Simulation summary

formula  case  theory  remark  mean nearest-neighbour distance of magnesium [Å]  length of the shortest bond to magnesium [Å]  longest first-neighbour distance around the magnesium atom [Å]  displacement Δr of Mg relative to the host lattice site [Å]  mean radius R_1 of the replaced atom's first coordination shell in the dopant-free host [Å]  mean linear strain ε_lin if the fixed-cell constraint were released [%]
3C-SiC (F-43m) with Mg on 6.25% of the C sites (3.0×10²¹ cm⁻³)  periodic array of neutral dopants, at the undoped r2SCAN lattice, site symmetry 3m  r2SCAN meta-GGA  not checked against measurements; another form is close in energy, and other methods may prefer it  2.265  2.081  2.802  1.43  1.887  1.161